Calculated properties

When the reaction HfI4 → HfI3* + I* at a full inhibitor layer of ethanol (bound by EtOH → C2H5O* + ½ H2; 5.7 per nm²) on bare ruthenium(0001) (supercell area 1.57 nm², p_gas = 10 Pa) is calculated with transition-state theory on r2SCAN+rVV10 (remark: not checked against measurements; a product has no bond to the surface, and might desorb; from a constrained structure, not a true saddle; includes a rearrangement of the surface; other bonds change too; the inhibitors move aside, over an unknown barrier; the top may be a constrained point on the way into the layer; with estimated vibrations), the log10 of the site-normalized net reaction rate in s⁻¹ at 150 °C, with competing channels neglected is -7.8, the log10 of the site-normalized net reaction rate in s⁻¹ at 250 °C, with competing channels neglected is -6.5 and the log10 of the site-normalized net reaction rate in s⁻¹ at 350 °C, with competing channels neglected is -5.5.

We ran LAK on r2SCAN geometries on an O atom (neighbours Ga at 1.86 Å (which has 3 O), Zn at 2.01 Å (4 O), Zn at 2.04 Å (4 O), Zn at 2.05 Å (4 O); 2.9 Å from the defect) at an O vacancy (charge +1; the missing O was bonded to 2 Ga and 1 Zn; nearest metals Ga at 1.6 Å, Zn at 2.0 Å, Ga at 2.9 Å, Zn at 3.0 Å and Ga at 3.4 Å) in amorphous GaZnO_x (Ga/Zn = 1/5) (remark: not checked against measurements; a learned potential made the glass; this form is never the stable one in HSE06) and found that its oxygen-17 isotropic hyperfine coupling (HFC) is -53.8 MHz, its ¹⁷O hyperfine tensor eigenvalue closest to zero is -42.1 MHz, its intermediate-magnitude ¹⁷O A-tensor principal component is -42.4 MHz and its ¹⁷O hyperfine principal value (largest in magnitude) is -76.8 MHz.

We ran r2SCAN+rVV10 on the reaction O-H* + HfCp2Me2 → O-Hf(C5H5)2Me* + CH4 (HfCp2Me2 = bis(cyclopentadienyl)dimethylhafnium) on amorphous TiO₂ film surface with an areal OH density of 4.1/nm² (in-plane cell area 1.46 nm²) (remark: this method missed its lab check on barriers; one patch of a glass that a learned potential made) and found that its E_TS − E_IS, with the adsorbed state as initial state (IS) is 0.32 eV and its saddle-point energy relative to the isolated reactants is -0.77 eV.

We ran HSE06 ΔSCF on r2SCAN+rVV10 geometries on a surface Si atom (bonded to 3 Si, and to C of the adsorbate; 1.5 Å below the adsorbate-free surface's top heavy atom) beside reacted InMe3 (split into C2H6FIn (with F from the slab, with no bond to the surface) and CH3 (on Si)) on Si(100)-(2×1), with one F on each dimer atom (coverage 0.85 per nm²) (remark: its lab check passed, but had no case like this; other products may be lower) and found that its Si 2p3/2 core-electron binding energy (CEBE) from the adsorbate-free substrate's vacuum level on a scale anchored to one measured line is 105.88 eV and its Si 2p3/2 core-level shift with respect to the substrate line is 0.16 eV.